{"formula": "cleavage of the Si–N bond in the oxynitride cluster model Si(OSiH3)(NH2)2–NHSiH3 of silicon oxynitride by F⁻ and NH4⁺ in water", "case": "3 additional explicit water molecules, 1 M preassociated etchant, associative pathway", "xc": "ωB97M-V/SMD//B3LYP-D4", "remark": "this method missed its lab check; probably overstates the barrier, as another protonated group would leave first; ωB97M-V's Si-N barriers are far below those from measured etch rates", "ΔG‡(25 °C, largest rise from reactants or any earlier minimum, incl. off-path) [kJ/mol]": 56.3, "per-bond log10 TST rate (rate in s⁻¹) for 1 M preassociated etchant at T = 25 °C": 2.9}
{"formula": "amorphous In-Ga-O with In:Ga = 3:1", "case": "O atom (of a hydroxyl; neighbours In at 2.24 Å (which has 6 O), In at 2.40 Å (6 O), In at 2.47 Å (6 O); H at 0.977 Å; 0.98 Å from the defect) at interstitial H (charge +1; as a hydroxyl; nearest metals In at 2.4 Å, In at 2.6 Å, In at 2.6 Å, In at 2.8 Å and In at 2.9 Å)", "xc": "DFT-r2SCAN", "remark": "not checked against measurements; a learned potential made the glass; without the cell's charged background, about 0.2 eV higher per unit of positive charge; with the core hole its sign may differ", "O 1s BE shift (initial state only) vs. mean O BE of the defect-free film [eV]": 0.71, "change in the atom's initial-state O 1s binding energy on introducing the defect [eV]": 1.01}
{"formula": "second transition state in the aqueous cleavage of the Si-O bond of Si(OH)3-OH by OH⁻", "case": "1 further explicit water, etchant at 1 mol/L, associative path; at this point: Si-O breaks and H transfer", "xc": "ωB97M-V/SMD//B3LYP-D4", "Wiberg bond index (WBI) for the Si-O bond to the departing group": 0.23, "IAO atomic charge at the Si centre [e]": 1.89, "leaving O atom charge (IAO) [e]": -0.98}
{"formula": "GaN", "case": "Ca–Be complex (Ca_Ga–Be_Ga), M_tot = 1 μ_B at q = -1, M_tot = 0 μ_B at q = -2", "xc": "DD-r2SCAN", "remark": "the pair isn't bound at some charges", "generalized coordinate change ΔQ, charge states -1/-2 [amu^½ Å]": 1.73, "max. atomic displacement, -1/-2 [Å]": 0.13}
{"formula": "fragmentation of adsorbed MoOCl4 into adsorbed MoCl4 and one oxygen adatom on the Si-terminated (112) face of tetragonal MoSi2 with silicon predeposited at an areal density of 16.9 atoms/nm²", "case": "1.24 nm² surface supercell", "xc": "harmonic transition-state theory on r2SCAN+rVV10//rev-vdW-DF2", "remark": "the same calculation in rev-vdW-DF2 missed its lab check on clean surfaces' barriers; the surface itself rearranges; the layer rearranges into a lower form than its reference; the layer has a lower arrangement that the search missed; counts from the reactant's rearranged layer; only an estimate, as no saddle converged", "log10 of the forward rate constant in s⁻¹ at 200 °C": 10.8, "log10 of the forward rate constant in s⁻¹ at 300 °C": 11.1, "log10 of the forward rate constant in s⁻¹ at 400 °C": 11.3, "log10(k_rev/s⁻¹) at 300 °C, per site at unit coverages": -1.7}
{"formula": "SiHCl3 adsorbed on Si-terminated Mo3Si(110) precovered with 14.8 F per nm²", "case": "1.35 nm² cell", "xc": "optB88-vdW//rev-vdW-DF2", "remark": "the same calculation in rev-vdW-DF2 missed its lab check on clean surfaces; the surface itself rearranges; the layer rearranges into a lower form than its reference; may include a further rebuilding of the surface", "surface binding energy of the adsorbate, E_b (negative if bound) [eV]": -0.46}
{"formula": "amorphous Ga-Zn oxide (Ga:Zn = 5:1)", "case": "O atom (of a hydroxyl; neighbours Ga at 1.90 Å (which has 4 O), Ga at 1.90 Å (4 O); H at 0.969 Å; 0.97 Å from the defect) at interstitial H (charge +1; as a hydroxyl; nearest metals Ga at 2.5 Å, Ga at 2.5 Å, Ga at 2.8 Å, Zn at 3.1 Å and Zn at 3.3 Å)", "xc": "DFT-r2SCAN", "remark": "not checked against measurements; a learned potential made the glass; without the cell's charged background, about 0.2 eV higher per unit of positive charge; with the core hole its sign may differ", "O 1s BE shift (initial state only) vs. mean O BE of the defect-free film [eV]": 1.40, "change in the atom's initial-state O 1s binding energy on introducing the defect [eV]": 1.91}
{"formula": "AlN", "case": "H–Zr complex (H_i–Zr_Al), charge -1, Cs symmetry, atom: the defect's H, with 2 Al and 1 Zr as neighbours", "xc": "DFT-r2SCAN", "single-atom spring constant k_max along the stiffest direction with all other atoms clamped [eV/Å²]": 12.9, "self-force constant along the middle principal axis with the rest of the lattice frozen [eV/Å²]": 8.47, "minimum principal value of the onsite force-constant tensor Φ_ii (all other atoms clamped) [eV/Å²]": 5.43, "decrease in harmonic zero-point energy on replacing hydrogen with deuterium [meV]": 83}
{"formula": "ZrN", "sg": "Fm-3m", "case": "Cd migration by the vacancy mechanism, on N's site, paired with a vacancy of N", "xc": "optB86b-vdW on r2SCAN geometries", "remark": "the same calculation in r2SCAN missed its lab check", "E_a for diffusion at constant c_v [eV]": 3.29}
{"formula": "4H-SiC", "case": "Mo dopant on a Si site, 4H structure, defect on Si_k with net charge +1 and 1 unpaired electron", "xc": "DFT-r2SCAN", "remark": "rough, as its electronic state depends on the k-points", "Mo self-force constant along the softest principal axis [eV/Å²]": 20.9, "Mo self-force constant in the principal direction of intermediate stiffness [eV/Å²]": 25.3, "largest eigenvalue of the on-site force-constant matrix of Mo [eV/Å²]": 34.5}
{"formula": "B1 MgO in which 1 Mg atoms are replaced by B and 1 more by Li, in 16 formula units", "case": "lowest-energy configuration found, zero stress, space group Cm, pseudocubic axes with a ≤ b ≤ c", "xc": "DFT (LDA)", "remark": "not checked against measurements", "lattice parameter a [Å]": 4.151, "cell length b [Å]": 4.151, "unit-cell dimension c [Å]": 4.176, "volume per formula unit [Å³]": 17.98, "max(abs(α − 90°), abs(β − 90°), abs(γ − 90°)) [degrees]": 0.6}
{"formula": "monoclinic HfO2", "sg": "No. 14", "case": "Cu–Al complex (Cu_i–Al_Hf), charge -1, spin 1/2, about C1 symmetry, nucleus: Hf with 7 O at 2.04 to 2.27 Å, 4.53 Å from the atom with the most spin", "xc": "DD-PBE0 on HSE06 geometries", "remark": "this charge is never the stable one", "integrated spin magnetization in the atom's Voronoi volume [electrons]": 0.015}